Simulation summary

[vdW-DF3-opt2] intermetallic Pt4Ag in I4/m, tetragonal (remark: doubtful: it includes the strain energy of another functional's geometry): formation enthalpy = 0.03 eV/atom
[r2SCAN meta-GGA] Cu2HfP2 in P-3m1: formation enthalpy = -0.71 eV/atom
[AM05] AsSc3Se in P21/m, monoclinic (remark: doubtful: it includes the strain energy of another functional's geometry): formation enthalpy = -1.21 eV/atom
[PET-OMAD-S (machine-learned potential)] tin selenide (Sn6Se5) in C2/m, monoclinic: formation enthalpy = -0.33 eV/atom
[DFT (PBEsol)] ordered Cs0.5K1.5In3 in I4mm, tetragonal: formation enthalpy = -0.14 eV/atom
[MACE-MPA-0 (machine-learned potential)] magnesium cobalt silicide (Mg2Co2Si) in P4/mbm, tetragonal: formation enthalpy = -0.18 eV/atom
[DFT-LDA] intermetallic PtCo2Rh3Al6 in Cmmm, orthorhombic (remark: doubtful: it includes the strain energy of another functional's geometry): formation enthalpy = -0.92 eV/atom
[r²SCAN+SOC] thallium copper hafnium sulfide (TlCuHfS3) in Cmcm, orthorhombic (remark: doubtful: it includes the strain energy of another functional's geometry): formation enthalpy = -1.15 eV/atom
[HSE06 hybrid DFT] Ag2CuSbTe4 in I-42m, tetragonal (remark: doubtful: it includes the strain energy of another functional's geometry): formation enthalpy = -0.10 eV/atom
[SevenNet-0 (machine-learned potential)] rhombohedral BaBiO3 in R-3: formation enthalpy = -1.87 eV/atom
[DFT (PBEsol)] silver tantalum oxide (AgTaO3) in P4/mbm, tetragonal: formation enthalpy = -2.04 eV/atom
[HSE06 hybrid DFT] Sc8As3PSe4 in R-3m: formation enthalpy = -1.76 eV/atom
[DFT (PBEsol)] intermetallic Y2IrGa3 in P63/mmc, hexagonal: formation enthalpy = -0.79 eV/atom
[HSE06 hybrid DFT] BaSr2Pd2 in Cmc21 (remark: doubtful: it includes the strain energy of another functional's geometry): formation enthalpy = -0.57 eV/atom
[SCAN+rVV10] Mg6Se4TeS in Cm: formation enthalpy = -1.38 eV/atom
[r2SCAN meta-GGA] intermetallic RuSnPb7 in P-6, hexagonal: formation enthalpy = 0.09 eV/atom
[HSE06 hybrid DFT] SrPbSi in Pnma (remark: doubtful: it includes the strain energy of another functional's geometry): formation enthalpy = -0.19 eV/atom
[MS-PBEl] Ga3P2Sb in Cm, monoclinic (remark: doubtful: it includes the strain energy of another functional's geometry): formation enthalpy = -0.24 eV/atom
[r²SCAN+D4] ClHOSr in P63mc, hexagonal (remark: doubtful: it includes the strain energy of another functional's geometry): formation enthalpy = -2.39 eV/atom
[SOGGA] intermetallic Y2ScCu3 in P4/mmm, tetragonal (remark: doubtful: it includes the strain energy of another functional's geometry): formation enthalpy = -0.20 eV/atom
[SevenNet-l3i5 (machine-learned potential)] intermetallic MgYCoCu3 in R3m, rhombohedral: formation enthalpy = -0.20 eV/atom
[DFT (PBEsol)] BaGa2In2Sn4Sr5 in C2, monoclinic: formation enthalpy = -0.61 eV/atom
[r²SCAN+SOC] Ba2Ag2Cu2Se3S in Cm: formation enthalpy = -1.02 eV/atom
[r2SCAN meta-GGA] AgCuIn2S2Te2 in Fmm2, orthorhombic: formation enthalpy = -0.45 eV/atom